DFT results

r2SCAN+rVV10 predicts that Nb$_{3}$Sb$_{2}$Te$_{5}$ (space group I$\bar{4}$3m) has a net magnetic moment μ of 0.00 μB/atom.
r2SCAN predicts that Li5Sn (space group Cmcm) has a net magnetic moment μ of 0.15 μB/atom.
r2SCAN+D4 predicts that LiAsSeS (space group Cc) has a net magnetic moment μ of 0.00 μB/atom.
r2SCAN predicts that Mg$_{3}$Cd$_{5}$ (space group I4/mmm) has a net magnetic moment μ of 0.00 μB/atom.
r2SCAN gives Ti$_{2}$VC$_{2}$ (space group Cm) a net magnetic moment μ of 0.00 μB/atom.
r2SCAN predicts that Co$_{6}$Ga$_{2}$Se$_{7}$S$_{2}$ (space group Cm) has a net magnetic moment μ of 0.00 μB/atom.
r2SCAN predicts that Yb$_{2}$O$_{2}$S (space group P$\bar{3}$m1) (remark: the magnetic order is undecided) has a net magnetic moment μ of 0.00 μB/atom.
r2SCAN+rVV10 gives PtRh$_{2}$Te$_{4}$ (space group R$\bar{3}$m) a net magnetic moment μ of 0.00 μB/atom.
r2SCAN predicts that Er2RhPt (space group P4/mmm) (remark: 4f moments left out) has a net magnetic moment μ of 0.00 μB/atom.
r2SCAN predicts that NaAgF6 (space group R-3) has a net magnetic moment μ of 0.00 μB/atom.
r2SCAN+rVV10 gives VI$_{2}$ (space group Pbcn) a net magnetic moment μ of 1.00 μB/atom.
rev-vdW-DF2 predicts that KAs$_{4}$O$_{6}$Br (space group P6/mmm) has a net magnetic moment μ of 0.00 μB/atom.
r2SCAN gives C15 ThIr$_{2}$ a net magnetic moment μ of 0.00 μB/atom.
r2SCAN predicts that BaZn4SiP2 (space group P4/mmm) has a net magnetic moment μ of 0.00 μB/atom.
r2SCAN+rVV10 predicts that Na3Ag3W2O6F6 (space group R-3) has a net magnetic moment μ of 0.00 μB/atom.
r2SCAN+U predicts that CrVO$_{3}$ (space group Ibca) (remark: the magnetic order is undecided) has a net magnetic moment μ of 0.60 μB/atom.
r2SCAN gives MnFeSiN$_{3}$ (space group Cc) a net magnetic moment μ of 0.00 μB/atom.
r2SCAN+rVV10 gives SnHPO4 (space group P21/c) a net magnetic moment μ of 0.00 μB/atom.
r2SCAN+rVV10 gives Rb$_{3}$CrMn$_{2}$P$_{3}$ (space group C2/m) a net magnetic moment μ of 0.00 μB/atom.
HSE06 gives La$_{3}$AgSiSe$_{7}$ (space group P6$_{3}$) a net magnetic moment μ of 0.00 μB/atom.
r2SCAN+U+rVV10 gives CrVTeBr$_{3}$ (space group Pm) (remark: the magnetic order is undecided) a net magnetic moment μ of 1.00 μB/atom.
r2SCAN+rVV10 gives BaSiSe$_{3}$ (space group C2/m) a net magnetic moment μ of 0.00 μB/atom.
r2SCAN+rVV10 gives RbMn4As3 (space group R3m) a net magnetic moment μ of 0.00 μB/atom.
HSE06 predicts that KSbO$_{3}$ (space group Fd$\bar{3}$m) has a net magnetic moment μ of 0.00 μB/atom.
PBE predicts that CeCoSi$_{2}$ (space group Cmcm) has a net magnetic moment μ of 0.00 μB/atom.
r2SCAN gives Ti$_{2}$Nb$_{2}$As$_{3}$ (space group I2$_{1}$3) (remark: the magnetic order is undecided) a net magnetic moment μ of 0.22 μB/atom.
PBE predicts that NaFe$_{3}$O$_{5}$ (space group Cc) has a net magnetic moment μ of 0.00 μB/atom.
r2SCAN gives T′-phase La$_{2}$CuO$_{4}$ (remark: the magnetic order is undecided) a net magnetic moment μ of 0.02 μB/atom.
r2SCAN predicts that W9O24Cl5 (space group P2) has a net magnetic moment μ of 0.00 μB/atom.
r2SCAN predicts that SrY$_{2}$O$_{4}$ (space group Cmcm) has a net magnetic moment μ of 0.00 μB/atom.
r2SCAN+U gives LiFeWO$_{4}$Cl (space group P2$_{1}$/m) a net magnetic moment μ of 0.00 μB/atom.
HSEsol predicts that Cs$_{2}$GaH$_{3}$ (space group Cmcm) has a net magnetic moment μ of 0.00 μB/atom.